Calculated properties

Task: estimate the r2SCAN+rVV10 result for SnGe3(SeO3)8 (R-3).
Answer: calculated density 4.65 g cm⁻³, energy above the convex hull of competing phases 0 meV atom⁻¹ and crystal binding energy relative to isolated atoms 4.11 eV/atom

Task: estimate the r2SCAN+rVV10 result for tetragonal Cu2MgSiSe4 (I-42m, No. 121).
Answer: compression modulus 69 GPa

Q: What does DFT-r2SCAN give for monoclinic Be2InSi2N5 (C2, No. 5)?
A: The volume per atom is 9.5 Å^3/atom.

Q: What does DFT-r2SCAN give for a (10-1) slab of triclinic Mg16Sb8N23Cl (P1, No. 1) (remark: may be polar)?
A: The surface formation energy is 1.32 J/m2.

Task: estimate the DFT-HSE06 result for Ca(PF6)2 (P-4m2).
Answer: calculated minimum direct energy gap 10.37 eV

Q: What does DFT-r2SCAN give for Sc15Zr21B4C36 (Cm)?
A: The calculated density is 5.24 g cm⁻³, the energy above the convex hull of competing phases is 48 meV atom⁻¹, the crystal binding energy relative to isolated atoms is 7.10 eV/atom and the DOS at the Fermi level is 0.23 per eV per atom.

Q: What does DFT-r2SCAN give for orthorhombic Ba4Al6O12(O2) (Cmc21, No. 36)?
A: The high-frequency dielectric constant ε∞ (r2SCAN) is 2.67.

Q: What does DFT-r2SCAN give for a (011) slab of orthorhombic ReZn5Al intermetallic (Immm, No. 71)?
A: The surface formation energy is 1.12 J/m2.

Q: What does DFT-r2SCAN give for Y2HfS5 (C2/c)?
A: The calculated density is 4.33 g cm⁻³, the energy above the convex hull of competing phases is 64 meV atom⁻¹ and the crystal binding energy relative to isolated atoms is 5.79 eV/atom.

Q: What does DFT-r2SCAN give for a (112) slab of tetragonal Fe2Co4Pt9Al intermetallic (P4/mmm, No. 123)?
A: The WF is 4.78 eV.

Task: estimate the r2SCAN+rVV10 result for a (103) slab of tetragonal ordered Mg1.5Cd0.5RhCuSb2 (P-4m2, No. 115).
Answer: surface formation energy 1.24 J/m2

Q: What does r2SCAN+rVV10 give for LiZnSnSbO6 (R3)?
A: The elastic shear modulus is 95 GPa and the E-modulus is 241 GPa.

Task: estimate the r2SCAN+rVV10 result for pure-silica chabazite (SiO2) (R-3m, No. 166).
Answer: compression modulus 60 GPa
Experiment gives SiO2 (amorphous, fused silica) a bulk modulus of 37 GPa (approximate value).

Q: What does DFT-r2SCAN give for orthorhombic Ti4CuAu3 intermetallic (Amm2, No. 38)?
A: The maximum magnetic moment on an individual atom is 0.93 μB, the volume magnetization μ0M is 0.00 T, the magnitude of the spin polarization at the Fermi level is 0.00 % and the lowest energy among non-FM spin configurations, referenced to FM is -6.9 meV per magnetic atom.

Q: What does DFT-HSE06 give for orthorhombic La3VO6 (lanthanum vanadium oxide) (Cmc21, No. 36)?
A: The E_form is -3.34 eV/atom.

Q: What does DFT-HSE06 give for Tl9GaTi3O12 (P1)?
A: The calculated band-gap energy (incl. SOC) is 2.28 eV.